{"compound": "AgCa₂O₆W", "space_group": "P1", "method": "r²SCAN", "energy above hull [meV/atom]": 101, "cohesive energy [eV/atom]": 5.54, "density [g/cm³]": 5.90, "formation energy with spin-orbit coupling [eV/atom]": -2.328}
{"compound": "C₁₀H₁₆O₂", "space_group": "P2₁", "method": "r²SCAN+rVV10", "mean electron mass [m_e]": 10.00}
{"compound": "Co₉Sc₂Zr", "space_group": "R3̄m", "method": "r²SCAN", "plasma frequency [eV]": 3.19, "rms Fermi velocity [×10⁵ m/s]": 2.22, "resistivity times mean free path [×10⁻¹⁶ Ω m²]": 13.8, "lowest plasma frequency [eV]": 2.95, "highest plasma frequency [eV]": 3.64, "resistivity times mean free path along best axis [×10⁻¹⁶ Ω m²]": 11.9}
{"compound": "InPd₂Y₆", "space_group": "Immm", "method": "r²SCAN", "colour CIELAB (L*)": 78, "colour CIELAB (a*)": -1, "colour CIELAB (b*)": 6, "colour CIELAB (C*)": 6}
{"compound": "Cu₃Fe₂O₁₈Se₆", "space_group": "P2₁/c", "method": "r²SCAN+U", "distance to the next valence band of its spin [eV]": 0.00}
{"compound": "LaLi₂O₄Tl", "space_group": "I4̄2m", "method": "r²SCAN", "electron density of states mass [m_e]": 0.75, "effective density of conduction states at 300 K [per cm³]": 1.6e+19, "distance to the next conduction band [eV]": 2.86, "hole mass [m_e]": 3.1, "hole density of states mass [m_e]": 3.1, "effective density of valence states at 300 K [per cm³]": 1.4e+20}
{"compound": "CsI₆NaSn₂", "space_group": "R3", "method": "r²SCAN+rVV10", "energy above hull [meV/atom]": 54, "cohesive energy [eV/atom]": 2.69, "density [g/cm³]": 4.37, "formation energy with spin-orbit coupling [eV/atom]": -0.915}
{"compound": "C₆V₂₃", "space_group": "Fm3̄m", "method": "r²SCAN", "elastic constant (C11) [GPa]": 370, "elastic constant (C12) [GPa]": 172, "elastic constant (C44) [GPa]": 122}
{"compound": "C₅H₄LiNO₃S", "space_group": "P1̄", "method": "r²SCAN+rVV10", "nearest neighbours (C–H) [Å]": 1.08, "nearest neighbours (C–N) [Å]": 1.33, "nearest neighbours (C–C) [Å]": 1.39, "nearest neighbours (O–S) [Å]": 1.45, "nearest neighbours (Li–O) [Å]": 1.87}
{"compound": "B₂HoNi₂", "space_group": "C2/c", "method": "r²SCAN", "plasma frequency [eV]": 3.49, "rms Fermi velocity [×10⁵ m/s]": 3.49, "resistivity times mean free path [×10⁻¹⁶ Ω m²]": 15.5, "lowest plasma frequency [eV]": 2.67, "highest plasma frequency [eV]": 4.03, "resistivity times mean free path along best axis [×10⁻¹⁶ Ω m²]": 12.2}
{"compound": "CdO₁₂Pu₃Rb₄", "space_group": "Im3̄m", "method": "r²SCAN", "volume [Å³/atom]": 16}
{"compound": "Br₂Cd₂Cl₅Cs₃", "space_group": "I4/mmm", "method": "HSE06", "calculated band gap [eV]": 3.6}
{"compound": "AsCl₆CsMg", "space_group": "P312", "method": "r²SCAN+rVV10", "electrons per atom (filled shells, Cs 5p)": 6.0, "band centre from the valence band top (filled shells, Cs 5p) [eV]": -6.60, "electrons per atom (filled shells, As 4s)": 2.0, "band centre from the valence band top (filled shells, As 4s) [eV]": -8.83, "electrons per atom (filled shells, As 4p)": 2.2, "electrons per atom (filled shells, Cl 3p)": 5.5}
{"compound": "La₃Pd₃Zn₈", "space_group": "Immm", "method": "r²SCAN", "interband ε2 (0.5 eV)": 103, "interband ε2 (0.75 eV)": 70, "interband ε2 (1 eV)": 43, "interband ε2 (1.25 eV)": 32, "interband ε2 (1.5 eV)": 21, "interband ε2 (2 eV)": 17}
{"compound": "Al₉Ir₂", "space_group": "P2₁/c", "method": "r²SCAN", "elastic constant (C46) [GPa]": -0.5}
{"compound": "Ti3Cu5", "space_group": "Fmmm", "method": "r²SCAN", "electrons per atom (filled shells, Ti 3d)": 3.0, "band centre from the Fermi level (filled shells, Ti 3d) [eV]": -1.79, "electrons per atom (filled shells, Cu 3d)": 9.7, "band centre from the Fermi level (filled shells, Cu 3d) [eV]": -3.41}